| formula | symmetry | theory | shear modulus μ [GPa] | Young's modulus of elasticity [GPa] | Poisson coefficient | mass density [g cm⁻³] | incompressibility K [GPa] | A^U |
|---|---|---|---|---|---|---|---|---|
| Y<sub>5</sub>CoAg<sub>4</sub> | #123 | DFT-r2SCAN | 31.8 | 83.1 | 0.31 | 6.75 | 72.1 | 0.09 |
| Sr<sub>2</sub>InRuO<sub>6</sub> | #12 | DFT-r2SCAN | 57.3 | 154 | 0.34 | 6.21 | 159 | 0.78 |
| HfCrP | #189 | DFT-r2SCAN | 111 | 273 | 0.23 | 9.81 | 166 | 0.13 |
| KDy(SO<sub>4</sub>)<sub>2</sub>·H<sub>2</sub>O | #14 | DFT-r2SCAN | 21.3 | 54.5 | 0.28 | 3.67 | 37.5 | 1.6 |
| MgTiCu<sub>4</sub> | #123 | DFT-r2SCAN | 34.9 | 95.2 | 0.36 | 6.68 | 114 | 19 |
| Ag<sub>2</sub>CuGaSe<sub>4</sub> | #82 | DFT-r2SCAN | 8.8 | 25.1 | 0.43 | 5.80 | 61.2 | 3.5 |
| Pt<sub>6</sub>ZnGa | #123 | DFT-r2SCAN | 80.4 | 217 | 0.35 | 18.2 | 238 | 0.43 |
| Sc2CuIn3 | Pmm2 | DFT-r2SCAN | 40.5 | 104 | 0.28 | 6.59 | 76.7 | 0.15 |
| Ag5AuF8 | I-4 | DFT-r2SCAN | 9.7 | 27.3 | 0.41 | 7.50 | 48.5 | 0.91 |
| YSbTe | P4/nmm | r²SCAN+rVV10 | 32.7 | 84.3 | 0.29 | 6.70 | 66.5 | 1.6 |
| C<sub>8</sub>H<sub>18</sub>Cl<sub>2</sub>Cu<sub>2</sub>S<sub>2</sub> | #14 | r²SCAN+rVV10 | 11.2 | 29.6 | 0.32 | 2.09 | 27.4 | 1.5 |
| SrNiSn | #12 | DFT-r2SCAN | 23.4 | 58.9 | 0.26 | 5.84 | 38.5 | 1.6 |